Computed values

An O atom (of a hydroxyl; neighbours Zn at 2.06 Å (which has 4 O), Zn at 2.07 Å (4 O), In at 2.27 Å (5 O); H at 0.967 Å; 0.97 Å from the defect) at an O vacancy holding two H (charge +2; as one H on metal and a hydroxyl; the missing O was bonded to 3 In and 1 Zn; nearest metals In at 2.1 Å, In at 2.1 Å, Zn at 2.5 Å, In at 2.6 Å and Zn at 3.2 Å) in amorphous In-Ga-Zn oxide (In:Ga:Zn = 2:1:3) was studied in DFT (r2SCAN) (remark: such values missed their lab check; a learned potential made the glass), where its C_Q(¹⁷O) equals -7.15 MHz and its EFG tensor asymmetry equals 0.15.

The reaction Ca-O + HF → Ca-F + H-O of one molecule with one Ca-O bond in amorphous CaMgSi2O6 (at one 2.36 Å bond picked as typical, with the attacked Ca bonded to 6 O, and the leaving O to 1 Si, 1 Mg and 1 Ca at angles of 104° and 129° to the bond) was studied in r2SCAN+rVV10 (remark: a learned potential made the glass; other bonds change too; the attacked bond doesn't fully break), where its reaction-energy zero-point correction ΔZPE (free gas and pristine glass as reference) equals 0.10 eV.

the reaction TiCpCl* → Ti(Cp)* + Cl* on Si/Ti-terminated C54-TiSi2(131) (axes a < b < c) was studied in r2SCAN+rVV10//rev-vdW-DF2 (remark: the same calculation in rev-vdW-DF2 missed its lab check), where its reaction barrier measured from the adsorbed reactant equals 1.14 eV.

Within harmonic transition-state theory on RPBE//rev-vdW-DF2, the elementary reaction Al(C2H5)3Br(ads) + ZrBr3(ads) → Al(C2H5)2Br(ads) + Zr(C2H5)Br3(ads) on the Al-terminated (110) surface of ZrAl3 (D0_23) is found to have a 200 °C forward rate constant per site at unit coverages, log10(k/s⁻¹) of 4.4, a 300 °C forward rate constant per site at unit coverages, log10(k/s⁻¹) of 5.8, a 400 °C forward rate constant per site at unit coverages, log10(k/s⁻¹) of 6.7 and a lg(k_rev/s⁻¹) at 300 °C, site-normalised, unit coverages of 2.9.

Within r2SCAN+rVV10, one triplet O2 molecule in amorphous ZrO2 (at one cell's bottleneck, in a ring of 5 Zr and 5 O atoms, centred 1.09 Å from the nearest atom of the undisturbed glass, closest contact O to O 2.15 Å, at the transition state) (remark: a learned potential made the glass; bonds of the glass change; the search can miss sites where the gas takes an electron or reacts; for the intact gas, which may also react with the glass; the gas is partly an ion, which semilocal DFT favours; some of the gas's spin passes to the glass; one of the path's saddles is unconfirmed, so the barrier may be too low; a lower path may be missing) is found to have a highest harmonic eigenfrequency of the guest with the glass immobilised of 1210 1/cm, a 2nd highest harmonic vibrational wavenumber of the guest in the rigid glass of 520 1/cm, a 3rd highest harmonic frequency of the guest (host atoms fixed) of 280 1/cm, a guest harm. vib. freq. (4th highest, glass fixed) of 270 1/cm and a guest harm. vib. freq. (5th highest, glass fixed) of 240 1/cm.

Within PBE0-D3(BJ)//ωB97X-D3(BJ), the metathesis reaction ScCl3 + Ga(CH3)3 → Sc(CH3)Cl2 + Ga(CH3)2Cl in the gas phase (remark: not checked against measurements) is found to have an enthalpy of reaction at 298 K of 65.3 kJ mol⁻¹.

An O atom (bonded to 4 In; 2.78 Å from the defect) at an O vacancy holding two H (charge +2; as one H on metal and a hydroxyl; the missing O was bonded to 4 In; nearest metals In at 2.1 Å, In at 2.3 Å, In at 2.3 Å, In at 2.6 Å and Ga at 3.5 Å) in amorphous oxide with a metal composition of In:Ga:Zn = 3:1:2 was studied in HSE06 on r2SCAN geometries (remark: such values missed their lab check; a learned potential made the glass), where its C_Q(¹⁷O) equals 1.30 MHz.

A C atom (in C4H10O3P; bonded to 2 H and 2 C; one of 2 alike) of reacted BuPO3H2 (split into C4H10O3P (on Ti) and H (on Ti)) on bare TiN(100) (coverage 0.56 per nm²) was studied in r2SCAN ΔSCF on r2SCAN+rVV10 geometries (remark: not checked against measurements; other products may be lower; the hole is probably overscreened in this small cell; a charge-transfer final state, so the main line may lie higher), where its core-level C 1s binding-energy shift (relative to C bonded to 2 H and 2 C in gaseous BuPO3H2, a mean over 2 such atoms, after adding the adsorbate-free surface's work function) equals -1.76 eV and its final-state (screening) part of the C 1s shift (relative to C bonded to 2 H and 2 C in gaseous BuPO3H2, a mean over 2 such atoms, after adding the adsorbate-free surface's work function) equals -0.81 eV.

Within DD-r2SCAN, an Al-on-Zn substitution adjacent to the Zn vacancy in InGaZnO4 (IGZO) [P2/m, no. 10] (ordered cations, spin moment of 1 μB in the 0 charge state and 0 μB in the -1 charge state) (remark: one charge is never the lowest (negative U); such values missed their lab check) is found to have a Franck–Condon shift dFC in charge state 0, from the geometry of charge state -1 of 1.09 eV, a dimensionless Huang–Rhys coupling constant S for the defect relaxing in charge state 0 from its charge -1 geometry of 40, an effective vibrational quantum ħΩ at charge 0 along the generalized coordinate Q between charge states 0 and -1 of 23 meV, a Franck–Condon shift dFC in charge state -1, from the geometry of charge state 0 of 1.55 eV, a dimensionless Huang–Rhys coupling constant S for the defect relaxing in charge state -1 from its charge 0 geometry of 43 and an effective vibrational quantum ħΩ at charge -1 along the generalized coordinate Q between charge states 0 and -1 of 33 meV.

YCoGe2 [Cmcm] was studied in DFT (r2SCAN) (remark: not checked against measurements), where its areal ballistic conductance for transport normal to the (001) plane equals 0.700 ×10¹⁵ S/m², its areal ballistic conductance for transport normal to the (100) plane equals 0.598 ×10¹⁵ S/m², its areal ballistic conductance for transport normal to the (010) plane equals 0.306 ×10¹⁵ S/m², its areal ballistic conductance for transport normal to the (110) plane equals 0.588 ×10¹⁵ S/m², its areal ballistic conductance for transport normal to the (101) plane equals 0.659 ×10¹⁵ S/m² and its areal ballistic conductance for transport normal to the (011) plane equals 0.685 ×10¹⁵ S/m².

Within HISS, the B vacancy in cubic boron nitride (spin-polarized, total moment 2 μB at charge state +1 and 3 μB at charge state 0, not the lowest-energy structure but a metastable one at charge state +1) (remark: may be a broken-symmetry spin state; such barriers missed their lab check, and real ones can be far lower) is found to have a classical hole-capture energy barrier from the crossing of the configuration-coordinate curves, initial charge 0 of 0.08 eV and a Marcus barrier for hole capture in charge state 0 of 0.07 eV.

Within PBE0-D3(BJ)//ωB97X-D3(BJ), the gas-phase ion-pair formation e⁻ + Zn(dmp)2 → Zn(dmp)⁻ (rearranged) + dmp⁺ (rearranged) + e⁻ (dmp: 3-dimethylaminopropyl) (remark: not checked against measurements) is found to have a thermochemical reaction threshold ΔE(0 K) of 7.75 eV.

Within LAK on r2SCAN geometries, an O atom (bonded to 3 In and 1 Zn; 2.80 Å from the defect) at an O vacancy holding one H (charge +1; as H on metal; the missing O was bonded to 2 In and 2 Zn; nearest metals Zn at 1.8 Å, Zn at 2.0 Å, In at 2.1 Å, In at 3.0 Å and In at 3.7 Å) in amorphous In-Zn-O with In:Zn = 2:1 (remark: such values missed their lab check; a learned potential made the glass; includes a lasting rearrangement of the glass; the sign means little, as η is near 1) is found to have a C_Q(¹⁷O) of -2.66 MHz.

Vacancy-assisted Ta migration in Ti3SiC2 (titanium silicon carbide) [P6_3/mmc, no. 194] (Ta substituting for Si together with an Si vacancy as the initial state, whose lowest-energy solute-vacancy complex places Ta on an Ti site) was studied in RPBE on r2SCAN geometries (remark: the same calculation in r2SCAN missed its lab check), where its diffusion activation energy at constant vacancy concentration equals 1.09 eV.

the reaction Ni(CH2CHCH)(Cp)* → Ni(Cp)* + CH2CHCH* on Al-terminated Ni2Al3(10-11) was studied in rev-vdW-DF2 (remark: this method missed its lab check), where its reaction barrier measured from the adsorbed reactant equals 0.13 eV.

Interstitial H in 2H-tungsten disulfide (spin-polarized, total moment 0 μB at charge state +1 and 1 μB at charge state 0, not the lowest-energy structure but a metastable one at charge state +1) was studied in DFT (r2SCAN), where its ΔQ (+1/0) equals 2.23 amu^½ Å and its largest shift in atomic position between the relaxed +1 and 0 charge states equals 1.14 Å.

Within DFT (PBEsol), the band of the rock of CH3 bonded to N (mixed with the rock of CH3 bonded to C; the higher in wavenumber of 2 such; 3 modes per cell) at the reacting site before the step O-H* + O-Hf(NEtMe)3* → (O)2Hf(NEtMe)2* + HNEtMe (earlier: Hf(NEtMe)4 binds at O-H and loses NEtMe as HNEtMe) on a-SiO2 with 4.1 surface OH sites per nm² (1.5 nm² supercell) (remark: such values missed their lab check in r2SCAN+rVV10; one small patch, and a learned potential made the glass) is found to have a harmonic band position averaged over modes with intensities as weights of 1208 1/cm.

Within RPBE on rescaled rev-vdW-DF2 geometries, outward diffusion of O at the Si-terminated IrSi(011) surface (axes b < a < c, the most weakly bound atom of an adsorbed layer of 10.2 O atoms/nm² (8 per cell), with the others left on the surface, from its most stable site up to 2.15 Å deep to that on the surface) (remark: not checked against measurements; the layer reconstructs the surface, and other reconstructions may be lower; a whole plane shifted sideways, so it may depend on the slab's size; the highest saddle may be that of a move along the surface; the saddle leads to a state with a displaced host atom) is found to have an Ea (overall, without ZPE) of 1.48 eV.

Within RPBE, Si at the Σ11 (332)[1-10] symmetric tilt grain boundary in fcc Cu (one solute atom per 1.20 nm²) (remark: only its sign in r2SCAN was checked against measurements) is found to have a Rice-Wang change in cleavage work per impurity atom (negative when embrittling), impurity at its minimum-energy site on either cleaved surface of -0.10 eV.

CaO (calcium oxide) [Fm-3m, no. 225] (under (110)[1-10] shear, all other stress components relaxed) was studied in DFT (r2SCAN) (remark: past the first instability in r2SCAN), where its Cauchy shear stress at 14% shear strain equals 9.88 GPa, its Cauchy shear stress at 17.5% shear strain equals 11.2 GPa, its Cauchy shear stress at 21% shear strain equals 12.0 GPa, its Cauchy shear stress at 24.5% shear strain equals 12.3 GPa, its Cauchy shear stress at 28% shear strain equals 12.2 GPa and its Cauchy shear stress at 31.5% shear strain equals 12.0 GPa.

An O atom (neighbours Ga at 1.85 Å (which has 5 O), Ga at 1.94 Å (5 O), In at 2.14 Å (6 O)) in amorphous In-Ga oxide (In:Ga = 1:2) (defect-free, quenched sample 3, 1 eV broadening, energy scale calibrated to ZnO's measured peak) was studied in r2SCAN with a full core hole (remark: such values missed their lab check; a learned potential made the glass), where its O K-edge XANES onset energy at σ = 0.25 Mb equals 532.01 eV, its E_centroid (O K-edge XAS, 528–548 eV) equals 538.89 eV, its O K-edge NEXAFS peak position (1st of 3) equals 533.6 eV, its energy of the 2nd of 3 peaks in the O K-edge XANES equals 539.5 eV and its O K-edge XAS peak energy E_peak (3rd of 3) equals 543.6 eV.

P42/nmc-phase Hf0.5Zr0.5O2 whose cation sites are 3.12% Ba and whose O sites are 1.56% vacant, the vacancies compensating the dopant (epitaxially strained to the (111) plane of the polar phase at +3% biaxial strain, in its own lowest-energy orientation, single Zr16Hf15BaO63 SQS) was studied in HSE06 on r2SCAN+rVV10 geometries (remark: the same calculation in r2SCAN+rVV10 missed its lab check; the tetragonal cell is distorted, and is tetragonal only on average), where its relative energy (polar Pca2_1 film = 0) equals 27.1 meV per formula unit.

Within r2SCAN+rVV10, HF-covered Si(111)-(2×2) adatom–rest-atom reconstruction (7.8 HF per nm², starting from the bare surface) (surface unit cell of 1.53 nm²) (remark: a rebuilt layer, which a real surface needn't reach; this method missed its lab check on level shifts) is found to have a valence band maximum of the slab's upper half relative to vacuum of -6.15 eV and an E_LUMO − E_vac for the upper half of the slab of -4.79 eV.

a 5-atom Co cluster on bare α-MoO3(010) (lowest form found, unreacted with the surface) was studied in r2SCAN+rVV10 (remark: this method missed its lab check; an atom lies within the surface; the flat form isn't level), where its energy released per atom on forming the adsorbed cluster from free gas-phase atoms (positive if exothermic) equals 3.89 eV and its energy cost of dividing into two surface-bound clusters with 3 and 2 atoms equals -0.15 eV.